{"formula": "ZrTi3O8", "sg": "Pm", "xc": "LAK", "theoretical maximum gap around the Fermi energy [eV]": 3.571, "theoretical energy gap between occupied and unoccupied states [eV]": 3.571}
{"formula": "In4ZnMgO8", "sg": "F-43m", "case": "substitutional F impurity at the O site (next to 3 In and 1 Zn), 12.5% F doping", "xc": "WC", "theoretical maximum gap around the Fermi energy [eV]": 1.062, "theoretical energy gap between occupied and unoccupied states [eV]": 0.000}
{"formula": "B2PN", "sg": "P-4m2", "xc": "B3LYP", "theoretical maximum gap around the Fermi energy [eV]": 2.187, "theoretical energy gap between occupied and unoccupied states [eV]": 2.187}
{"formula": "LiCl", "sg": "P3m1", "case": "Br substituting for Cl, 1 in 18", "xc": "HSE06@PBE", "theoretical maximum gap around the Fermi energy [eV]": 6.920, "theoretical energy gap between occupied and unoccupied states [eV]": 6.920, "expt.": "undoped LiCl (rock salt, Fm-3m): band gap = 9.4 eV (mostly low-temperature values)"}
{"formula": "Al4PAs3", "sg": "Pmm2", "case": "at a (001) biaxial strain of -2.4%", "xc": "PBEsol", "theoretical maximum gap around the Fermi energy [eV]": 0.959, "theoretical energy gap between occupied and unoccupied states [eV]": 0.959}
{"formula": "Ge2Si3", "sg": "R3m", "case": "neutral Si on the Ge site (site 1 of 4), 40 atoms per supercell", "xc": "HSE06@PBE", "remark": "doubtful: the k-points may have missed a band edge, or a crossing of bands", "theoretical maximum gap around the Fermi energy [eV]": 1.169, "theoretical energy gap between occupied and unoccupied states [eV]": 1.169}
{"formula": "Cd2MgS3", "sg": "P63mc", "xc": "PBE0@PBE", "theoretical maximum gap around the Fermi energy [eV]": 3.309, "theoretical energy gap between occupied and unoccupied states [eV]": 3.309}
{"formula": "Ge3Si", "sg": "P2/m", "xc": "rSCAN", "theoretical maximum gap around the Fermi energy [eV]": 0.308, "theoretical energy gap between occupied and unoccupied states [eV]": 0.308}
{"formula": "Al2Ga2GeO8", "sg": "C2/m", "case": "neutral O vacancy (next to 1 Al and 2 Ga), 39 atoms per supercell", "xc": "r2SCAN", "theoretical maximum gap around the Fermi energy [eV]": 3.945, "theoretical energy gap between occupied and unoccupied states [eV]": 3.945}
{"formula": "3C-silicon carbide", "sg": "F-43m", "case": "neutral Si vacancy, 54 atoms per supercell", "xc": "LDA", "theoretical maximum gap around the Fermi energy [eV]": 0.521, "theoretical energy gap between occupied and unoccupied states [eV]": 0.000, "expt.": "undoped SiC (β (cubic, diamond-type), F-43m): band gap = 2.2 eV"}
{"formula": "BaPbF6", "sg": "R-3m", "case": "under +1.6% of biaxial strain in the (0001) plane", "xc": "HSE06@PBE", "remark": "doubtful", "theoretical maximum gap around the Fermi energy [eV]": 5.059}
{"formula": "Mg5Se2Te3", "sg": "C2/m", "case": "neutral Mg vacancy (site 3 of 3), 40-atom cell", "xc": "r2SCAN", "remark": "doubtful: the moment doesn't fit the electron count, so bands are partly filled on this k-mesh", "theoretical maximum gap around the Fermi energy [eV]": 1.249, "theoretical energy gap between occupied and unoccupied states [eV]": 0.000}
{"formula": "GeCrTe3", "case": "substitutional vanadium impurity at the Cr site in a sheet, 25% V doping", "xc": "PBE", "theoretical maximum gap around the Fermi energy [eV]": 0.257, "theoretical energy gap between occupied and unoccupied states [eV]": 0.029}
{"formula": "Ga4SnSiO10", "sg": "Amm2", "case": "N substituting for O (site 2 of 6), 5% N", "xc": "PBEsol", "theoretical maximum gap around the Fermi energy [eV]": 1.190, "theoretical energy gap between occupied and unoccupied states [eV]": 0.465}
{"formula": "Cs2AgYBr6", "sg": "Fm-3m", "xc": "PBEsol", "theoretical maximum gap around the Fermi energy [eV]": 3.135, "theoretical energy gap between occupied and unoccupied states [eV]": 3.135}
{"formula": "Na2H6SeSO10", "sg": "P1", "case": "substitutional Pb impurity at the Na site (site 1 of 2), 1 out of 4", "xc": "HSE06", "remark": "doubtful", "theoretical maximum gap around the Fermi energy [eV]": 2.596}